DFT results

| Formula | Space group | System | Theory | Formation energy [eV] |
|---|---|---|---|---|
| RbTaP2O8 | C2/m | neutral P vacancy, 36-atom cell, from the pure elements | r²SCAN | 12.36 |